gas-phase dissociative ionization e⁻ + SiEtF3 → SiF3 + C2H5⁺ + 2 e⁻ by PBE0-D3(BJ)//ωB97X-D3(BJ) (remark: not checked against measurements) → thermochemical threshold energy at 0 K 12.17 eV
gaseous Co(NMe2)2, name: bis(dimethylamido)cobalt by binary-encounter-Bethe (BEB) theory on Hartree-Fock orbitals with an ωB97M-V threshold (remark: not checked against measurements; its ionization threshold is unsure; Hartree-Fock's electronic state may differ from DFT's) → peak total electron-impact ionization cross section 18.6 Å², electron energy at the peak of the ionization cross section 79 eV
gaseous RuOF3, name: trifluorooxoruthenium by ωB97M-V//ωB97X-D3(BJ) (remark: not checked against measurements) → vertical ionization energy 11.50 eV, adiabatic ionization energy 11.15 eV, vertical electron affinity 3.09 eV
H2 adsorbed on hydroxylated α-quartz SiO2(0001) with 9.7 geminal OH groups per nm², molecular adsorbate, areal density 0.70 nm⁻² by HSE06-D3//r2SCAN+rVV10 (remark: the same calculation in r2SCAN+rVV10 missed its lab check) → adsorption energy (negative if bound) -0.08 eV
gaseous SeHBr⁺, doublet, cation of: bromohydridoselenium by ωB97X-D3(BJ) → Se-H distance 1.479 Å, Se-Br distance 2.202 Å, Br-Se-H angle 96 degrees
β-SiC, O_C center, q = +2 by r2SCAN meta-GGA → distance from O to Si (the 4 nearest Si) 2.01 Å, stretching force constant between O and Si (the 4 nearest Si) -2.4 eV/Å²
initially bare bixbyite In2O3(111), after adsorbing 13.5 H per nm², reaction 1/2 H2(g) → H(surface), 1.78 nm² cell by r2SCAN+rVV10 (remark: not checked against measurements; a rebuilt layer, which a real surface needn't reach; electrons probably enter the slab's conduction band, so it's sensitive to the cell and method) → mean reaction energy (from zero up to this coverage) -0.14 eV, mean reaction energy (from 10.1 per nm² up to this coverage) 0.13 eV
Mo_Si substitution at the Σ11 (113)[1-10] STGB in CaF2-type CoSi2, solute coverage 1.07 atoms/nm² by GGA-PBEsol (remark: not checked against measurements) → segregation energy from the same sort of site in bulk CoSi2 (negative if bound) (most stable site) -0.24 eV